Calculated properties

formula & symmetry & system & method & result \\
\hline
SO2 & Aea2 & - & HSE06+BSE & binding energy E$_{b}$ of the lowest-energy direct exciton 4.208 eV; lowest bright exciton energy 3.628 eV \\
BrCsF$_{2}$ & R$\bar{3}$m & - & HSE06+BSE & binding energy E$_{b}$ of the lowest-energy direct exciton 3.921 eV \\
Ag2TeCl6 & R-3 & - & HSE06+BSE & binding energy E$_{b}$ of the lowest-energy direct exciton 0.894 eV; lowest bright exciton energy 2.696 eV; index of refraction n at a wavelength of 589 nm accounting for electron-hole attraction 2.390 \\
AgAlGeS4 & I-4 & +1% uniaxial strain along [001] & HSE06+BSE & binding energy E$_{b}$ of the lowest-energy direct exciton 0.440 eV; reflectance at 589 nm 19.64 %; index of refraction n for 589 nm light 2.592 \\